Simulation summary

We ran DFT-r2SCAN on O on As's site at the perfect screw dislocation in GaAs (F-43m) (Burgers vector 1/2⟨110⟩, line along ⟨110⟩, core structure: glide set, reconstructed with a double period, one defect per 16.0 Å of line) and found that its O nearest-neighbour distance at the dislocation core (q = -1) is 1.96 Å, its net atomic charge of O at the dislocation core from Löwdin population analysis, charge state -1 is -0.67 e, its separation between the most favourable binding site and the centre of the dislocation core in charge state -1 is 1.0 Å and its percentage excess in Voronoi volume, in the pristine core, at its preferred site in charge state -1 is 5.5 %.
When O on P's site at the Ga core of the Lomer edge dislocation in GaP (F-43m) (Burgers vector 1/2⟨110⟩, line along ⟨110⟩, glide plane (001), core structure: 5/7 ring, one defect per 15.4 Å of line) is calculated with DFT-r2SCAN (remark: the crystal between the cell's cores is strongly sheared), the d_min(O–X) in bulk, X = any neighboring atom, charge state +1 is 2.02 Å and the Löwdin atomic charge on O in the bulk (q = +1) is -0.67 e.